Calculated properties

[r2SCAN] tetragonal SrCuAgAs2 [P4/nmm, no. 129]: volume = 20.5 Å³/atom